Computed values

monoclinic YFeSi2 (P21/m), (100) facet, Y termination above Si by r2SCAN → on-site magnetic moment μ of the outermost Fe atoms 1.14 Bohr magnetons